DFT results

the gas-phase dissociative ionization e⁻ + SiH3I → SiH2I + H⁺ + 2 e⁻ / B2GP-PLYP-D3(BJ)//ωB97X-D3(BJ) (remark: not checked against measurements) / 0 K thermochemical limit for the reaction 17.29 eV
reaction MoO(PhEt)* → MoO* + PhEt* on Mo(110), PhEt: ethylbenzene / rev-vdW-DF2 (remark: the saddle has no imaginary mode on a rigid slab) / d<sub>TS</sub>(Mo-C), breaking bond 3.30 Å / q<sub>Bader</sub>(ads) at the TS -1.65 e / ΔZPE‡ (forward) -0.01 eV
Si0.5Ge0.5(100), with OH on each dimer's Si and H on its Ge, on alternate sides of the row, reaction Ge-H* + BuSH → Ge-SBu* + H2 (BuSH = butanethiol), 1.22 nm² cell / optB88-vdW//r²SCAN+rVV10 (remark: not checked against measurements; one random arrangement of the alloy) / reaction energy with the products still adsorbed, referenced to the separated reactants -1.05 eV / overall energy change of reaction from isolated reactants to isolated products -0.97 eV / by-product desorption energy 0.08 eV
a-InGaZnO<sub>4</sub> (cooling rate 3 K/ps), In atom (bonded to 5 O; 2.97 Å from the defect) at an O vacancy holding one H (charge -1; as H on metal; the missing O was bonded to 1 In, 1 Ga and 2 Zn; nearest metals Ga at 1.2 Å, Ga at 1.7 Å, Ga at 2.8 Å, Zn at 3.0 Å and In at 3.3 Å) / DFT-r2SCAN (remark: such values missed their lab check, which had only other elements; a learned potential made the glass; it may ionize in a larger cell; metals trap two of the electrons, and in HSE06 such forms are almost never as stable as charge +1) / ¹¹⁵In quadrupolar coupling constant C_Q -132 MHz / EFG asymmetry parameter η 0.28
gaseous InMe2(NMe2), name: (dimethylamido)dimethylindium / ωB97X-D3(BJ) / centre-to-ligand In–C distance 2.139 Å / In–N separation 2.025 Å / angle subtended at In by two C atoms 133 ° / C-In-N bond angle 113 °
antipolar Pbca HfO<sub>2</sub> (001) slab in vacuum (6 cation layers), (a, b, c) = (10.0, 5.2, 5.0) Å for indexing, 2:1 F-for-O exchange on both faces, 2 O replaced per face per 52 Å² cell / r²SCAN+rVV10 (remark: not checked against measurements) / out-of-plane distance between metal-ion layers 1 and 2, numbered from each free surface and averaged over the two 2.365 Å / out-of-plane distance between metal-ion layers 2 and 3, numbered from each free surface and averaged over the two 2.556 Å / out-of-plane distance between metal-ion layers 3 and 4, numbered from each free surface and averaged over the two 2.514 Å
transition state in the aqueous cleavage of the Ge-Si bond of Ge(SiH3)3-SiH3 (a cluster model of SiGe) by water, 3 further explicit waters, in pure water, direct path with no adduct; at this point: Ge-O forms, Ge-Si breaks and H transfer / ωB97M-V/SMD//B3LYP-D4 / Ge-Si Wiberg bond order (bond to the leaving group) 0.07 / IAO partial charge of the central Ge 0.23 e / net atomic charge of the leaving Si from IAO population analysis -0.26 e / WBI of the forming Ge–O bond 0.03
B4 zinc oxide, Al<sub>Zn</sub>-V<sub>Zn</sub> pair, charge +1, spin 1, about Cs symmetry, nucleus: O with 4 Zn at 1.95 to 1.99 Å, 3.02 Å from the atom with the most spin, mean of 2 alike / DFT-HSE06 / isotropic hyperfine parameter a for ¹⁷O -2.24 MHz / anisotropic ¹⁷O hyperfine coupling constant b (A∥ = a + 2b) -3.16 MHz / electric quadrupole interaction constant eQV_zz/h of O-17 -0.70 MHz / EFG asymmetry parameter η 0.29 / Voronoi spin population of the atom 0.034 electrons / s-projected spin magnetization within the atom's PAW sphere 0.001 electrons
nitrided SiO<sub>2</sub>/Si(001), Si atom (bonded to 1 O at 1.65 Å, 1 N at 1.79 Å and 2 Si at 2.35 to 2.37 Å; 0.4 Å into the Si from the interface) in a stack / HSE06 ΔSCF (remark: atoms' shifts narrowly missed their lab check; one small model of the interface; the frozen core made Si's shifts 12% too large in test molecules) / Si 2p core-electron binding energy shift (ΔCEBE), with the average inside the silicon set to zero 1.80 eV
amorphous indium gallium oxide with an atomic In:Ga ratio of 1:2, Ga atom (bonded to 4 O; 3.71 Å from the defect) at an O vacancy holding one H (charge +1; as H on metal; the missing O was bonded to 4 In; nearest metals In at 2.1 Å, In at 2.2 Å, In at 2.3 Å, Ga at 3.3 Å and In at 3.6 Å) / HSE06 on r²SCAN geometries (remark: such values missed their lab check; a learned potential made the glass) / ⁷¹Ga C_Q 22.5 MHz
Rh adatom (single) on Rh(111), top layer Rh_3Pt in composition / DFT-PBEsol (remark: not checked against measurements; functionals disagree on its spin; the added element's arrangement is assumed) / lowest hopping diffusion barrier 0.222 eV
gas-phase dissociative ionization e⁻ + GeCl3(OPh) → GeCl3⁺ + OPh + 2 e⁻ / B2GP-PLYP-D3(BJ)//ωB97X-D3(BJ) (remark: not checked against measurements; spin-contaminated) / 0 K thermochemical limit for the reaction 11.57 eV
CCCCC(ads) → CCCC(ads) + C(ads) on Al-terminated Al<sub>3</sub>Ti(110) / harmonic transition-state theory on r²SCAN+rVV10//rev-vdW-DF2 (remark: the same calculation in rev-vdW-DF2 missed its lab check on barriers) / log10(k<sub>f</sub>/s⁻¹) at 200 °C 0.9 / log10(k<sub>f</sub>/s⁻¹) at 300 °C 3.0 / log10(k<sub>f</sub>/s⁻¹) at 400 °C 4.6 / log10 of the reverse rate coefficient in s⁻¹ per surface site at 300 °C, for unit coverages of the reacting species 9.6
substitutional C at the Ti site 2.8 Å below the Si/Ti-terminated C54-TiSi<sub>2</sub>(131) surface, lattice constants ordered a < b < c, carbon displaced from the site upon relaxation / rev-vdW-DF2 (remark: metastable, as a structure with a displaced host atom lies over 1 eV lower) / C z-coordinate relative to the top atoms of the clean slab (positive towards vacuum) -1.72 Å / deviation of the carbon atom from the regular lattice position 1.52 Å / nearest-neighbor C–Si distance 1.88 Å / nearest-neighbor C–Ti distance 2.25 Å / Bader charge of the carbon atom -2.31 e / maximal displacement magnitude among host atoms 0.93 Å
amorphous In-Ga-Zn-O (In:Ga:Zn = 5:1:6), In atom (with a share of the trapped electrons; neighbours O at 2.07, 2.20 and 2.41 Å; H at 2.19 Å; nearest metal Zn at 2.61 Å; 2.18 Å from the defect) at an O vacancy holding one H (charge -1; as H on metal; the missing O was bonded to 1 In, 1 Ga and 1 Zn; nearest metals Ga at 1.6 Å, In at 2.2 Å, Zn at 2.9 Å, In at 3.3 Å and In at 3.5 Å) / LAK on r²SCAN geometries (remark: such values missed their lab check, which had only other elements; a learned potential made the glass; it may ionize in a larger cell; metals trap two of the electrons, and in HSE06 such forms are almost never as stable as charge +1) / ¹¹⁵In quadrupolar coupling constant C_Q -296 MHz / EFG asymmetry parameter η 0.42
amorphous gallium zinc oxide with an atomic Ga:Zn ratio of 2:1, O atom (bonded to 2 Ga and 1 Zn at 1.81 to 1.93 Å), pristine, quenched model 2 / DFT-r2SCAN (remark: such values missed their lab check; a learned potential made the glass) / oxygen-17 quadrupolar coupling C_Q 5.87 MHz / EFG asymmetry parameter η 0.30